DFT results

Within HSE06, ordered Sr₀.₂₅Ba₀.₇₅S [R3̄m] is found to have a calculated energy gap of 3.15 eV. MgCdZnS3 [Imm2] was studied in PBEsol, where its calculated energy gap equals 1.90 eV. Within RS-DDH, InScYN₃ [Imm2] is found to have a calculated energy gap of 2.02 eV. Sn₄AuCo [P4/mmm] was studied in HSEsol, where its calculated energy gap equals 0.00 eV. Within PBEsol0, BiGaMg₂O₆ [R3] (-4.5% biaxial strain in the (10-10) plane, other dimensions held) is found to have a calculated energy gap of 4.24 eV. Within HSE06, LaNbS4 [P2/c] is found to have a calculated energy gap of 1.69 eV. Within WC, GaCoRuTi [F4̄3m] is found to have a calculated energy gap of 0.00 eV. In experiments on unstrained InS (β, orthorhombic, Pnnm), the band gap is 2.07 eV (indirect). InS [Pnnm] (-3.6% biaxial strain in the (100) plane) was studied in r²SCANh (remark: doubtful: the result may owe much to the strain of another method's geometry), where its calculated energy gap equals 2.84 eV.